Calculated properties

tetragonal PdPtGe2 [No. 99], input geometry: Pmm2, No. 25 | DFT-PBE | average volume per atom 16 Å^3/atom
Cs2MnTe2 [Ibam] | DFT-PBEsol | magnetic moment 1.0 μB/atom
orthorhombic Bi2RuFeO6 [No. 25] | DFT (LDA) (remark: doubtful) | DOS within ~0.2 eV of EF 0.427 states/eV per atom | spin polarization ratio near the Fermi energy -56.43 % | maximum atom-resolved spin moment 3.473 Bohr magnetons
monoclinic TaW3Ag [No. 8], under 7.5 GPa | DFT-PBEsol | average volume per atom 16 Å^3/atom
monoclinic InGa6AlN8 [No. 6] | DFT-r2SCAN | average volume per atom 12 Å^3/atom
trigonal YSc2N3 [No. 164] | MACE-MPA-0+D3(BJ) (machine-learned potential) (remark: without LO-TO splitting) | highest phonon wavenumber at q = 0 (without LO–TO splitting) 645 cm^-1
t-HfO2 | LAK | lowest optical phonon frequency at Γ (imaginary shown as negative) 15.56 cm^-1
GeSi5N8 [Pm], -2% biaxial strain in the (010) plane | GFN1-xTB (tight binding) | direction-averaged hole mass mh (harmonic mean) 1.748 m0 | ΔE vs. the undeformed cell 11.29 meV atom⁻¹ | mean in-plane stress (negative in compression) -7.955 GPa
FeCoB2 [Pmn21] | DFT-PBE | DOS within ~0.2 eV of EF 0.603 states/eV per atom | spin polarization ratio near the Fermi energy -66.17 % | maximum atom-resolved spin moment 1.253 Bohr magnetons
rhombohedral BaHgSe2 [No. 166] | DFT-PBE | direction-averaged hole mass mh (harmonic mean) 0.758 m0 | modulus of rigidity (Hill average) 3.04 GPa | polycrystalline Young's modulus (Hill) 8.69 GPa | elastic stiffness coefficient c11 22.29 GPa | elastic stiffness coefficient c12 16.09 GPa
orthorhombic Mn2Tl2O5 [No. 36] | DFT-r2SCAN | maximum atom-resolved spin moment 4.520 Bohr magnetons
monoclinic Hf2ZrTiSi4 [No. 6], under biaxial strain of -1.5% in the (100) plane | DFT-PBEsol | maximum first-shell bond length around hafnium 2.895 Å | lattice strain perpendicular to the (100) planes 0.805 %